Simulation summary

| Formula | Symmetry | Case | Functional | Surface energy [J/m^2] |
|---|---|---|---|---|
| CaTa₆Ru₃(001) | P4/mmm | - | DFT-r2SCAN | 1.20 |
| PdCu7 | Fm-3m | (100) surface | DFT-PBE | 1.47 |
| TaV | Cmmm | (111) surface | r²SCAN+rVV10 | 2.72 |
| CaN | C2/m | (31-1) surface | r²SCAN+rVV10 | 0.76 |